Calculated properties

With rev-vdW-DF2, we obtain for bond cleavage in CH3CH2I* yielding CH2CH2I* and H* on the (111) facet of Ir after preadsorption of 1.9 C5H4Et per nm² (slab cell with a surface area of 1.61 nm²) (remark: further bonds break past the saddle) a length of the breaking C-H bond in the transition state of 1.20 Å, a magnitude of the imaginary frequency at the transition state in the rigid-slab approximation of 108 cm⁻¹, a net QTAIM charge on the adsorbate in the transition state of 0.07 e and a zero-point energy contribution to the forward activation barrier of -0.12 eV.
Calculations on CH3CH(CH3)NCCH3_ads → CH3C(CH3)NCCH3_ads + H_ads on aluminum-terminated NiAl(100) with rev-vdW-DF2 yield a length of the breaking C-H bond in the transition state of 1.59 Å, a magnitude of the imaginary frequency at the transition state in the rigid-slab approximation of 546 cm⁻¹, a net QTAIM charge on the adsorbate in the transition state of -2.13 e and a zero-point energy contribution to the forward activation barrier of -0.14 eV.